crystal; space group; system; theory; remark; result
Ta4N3; No. 139; interstitial Al (Al_i), rock-salt (B1) derivative with ordered vacancies; PBEsol on r2SCAN geometries; not checked against measurements; E_sol(Al) vs. bulk Al 5.76 eV
isolated Re adatom on siloxane-terminated α-quartz SiO2(0001); -; -; rev-vdW-DF2; "the same calculation in r2SCAN+rVV10 missed its lab check on barriers; the search for paths was incomplete; the adatom is metastable, as it's lower once it enters or rearranges the surface; a saddle lies slightly off the traced path"; lowest hopping diffusion barrier 0.026 eV
gaseous Te2; -; name: ditellurium; binary-encounter-Bethe (BEB) theory on G0W0 levels//ωB97X-D3(BJ); not checked against measurements; E(σ_max) for electron-impact ionization 46 eV
pre-reaction complex of the gas-phase insertion WCl5 + SiHCl → W(SiHCl2)Cl4; -; spin doublet; PW6B95-D3(BJ)//ωB97X-D3(BJ); "not checked against measurements; strong spin-orbit coupling is left out"; enthalpy at 298 K with respect to the infinitely separated reactants -120.4 kJ mol⁻¹
a-GaZnO (Ga:Zn = 2:1); -; "H atom (neighbours Ga at 1.72 Å (which has 3 O), Ga at 1.74 Å (4 O); nearest O at 2.69 and 2.82 Å) at an O vacancy holding one H (charge 0; as H on metal; the missing O was bonded to 2 Ga and 1 Zn; nearest metals Ga at 1.8 Å, Ga at 1.9 Å, Zn at 3.3 Å, Ga at 3.3 Å and Ga at 3.3 Å)"; HSE06 on r2SCAN geometries; "not checked against measurements; a learned potential made the glass; the structure isn't a minimum in HSE06; it may ionize in a larger cell; this form is never the stable one in HSE06"; "Fermi contact term of the ¹H hyperfine interaction 7.3 MHz; ¹H hyperfine coupling tensor principal component (smallest in magnitude) 5.1 MHz; second-strongest principal hyperfine coupling to the hydrogen-1 nucleus 5.3 MHz; largest-magnitude principal value of the ¹H hyperfine tensor 11.3 MHz"
surface reaction HCOOH_ads → HCOO_ads + H_ads on Ru(0001) with 2.0 × 10¹⁴ cm⁻² of preadsorbed CH2CHCHCH2; -; surface cell area 1.02 nm²; rev-vdW-DF2; -; "dTS(O-H), breaking bond 1.32 Å; magnitude of the imaginary frequency at the transition state in the rigid-slab approximation 1019 cm⁻¹; transition-state net Bader charge of the adsorbate -0.41 e; change in forward activation energy on including zero-point energy -0.16 eV"
6-atom Co cluster on the bare α-MoO3(010) surface; -; lowest-energy isomer identified, without surface reaction; r2SCAN+rVV10; "this method missed its lab check; an atom lies within the surface; may include a change of the surface itself; includes the cost of raising sunken adatoms to the surface; the flat form isn't level"; detachment energy of one atom to an isolated adatom -1.16 eV
Si; -; complex formed by a Se substitutional and an In substitutional (SeSi–InSi), M_tot = 0 μ_B at q = +1, M_tot = 1 μ_B at q = 0; DD-r2SCAN; such barriers missed their lab check, and real ones can be far lower; Marcus-theory energy barrier to electron capture, initial charge +1 0.22 eV
the reaction HCHO* → CH2* + O* on Rh(111) precovered with 1.3 hfac per nm²; -; 1.57 nm² cell, hfac: hexafluoroacetylacetonate; harmonic transition-state theory on RPBE//rev-vdW-DF2; any barrier to entering the layer is left out; base-10 logarithm of the reaction probability per incident gas molecule at 300 °C, if not blocked by the layer -10.9
NiSi2; Fm-3m; dissolved Na, rich limits set by the pure elements or spontaneous vacancies, ignoring other compounds; RPBE on r2SCAN geometries; not checked against measurements; "activation energy for interstitial diffusion at equilibrium under Ni-rich conditions, referenced to the most stable site 4.34 eV; activation energy for interstitial diffusion at equilibrium under Si-rich conditions, referenced to the most stable site 3.87 eV"
monoclinic HfO2; -; complex formed by interstitial H and a substitutional Ba impurity at the Hf site (H_i–Ba_Hf), ground-state structure at each charge state q; DD-r2SCAN; not checked against measurements; "defect relaxation volume in charge state -3 at EF = E_VBM 24.7 Å³; relaxation volume in charge state -3 with the Fermi level at the conduction band minimum 21.0 Å³; strain derivative of the defect formation energy, dE_f/dε, for biaxial tension in the (001) plane, q = -3, EF at the VBM -373 meV/%; slope of defect formation energy vs. tensile strain, uniaxial stress along [100], charge -3, Fermi level at the valence band edge -222 meV/%"
I abstraction from adsorbed SiIOCH(CH2N(CH3)2)(CH3), giving SiOCH(CH2N(CH3)2)(CH3)* and I*, on Ni/Si-terminated NiSi(010) (axes b < a < c); -; -; rev-vdW-DF2; this method missed its lab check; activation barrier relative to the adsorbed reactant 0.23 eV